Simulation summary

Crystal & Symmetry & Case & Method & Density of states within about 0.4 eV of the Fermi level [states/eV per atom] \\
\hline
orthorhombic NbW3S2Se6 & No. 44 & - & GFN1-xTB (tight binding) & 0.439 \\
trigonal HfZrTi4N6 & No. 156 & F(N) (site 2 of 6), 1/24 substitution & r2SCAN+D3(BJ) & 0.393 \\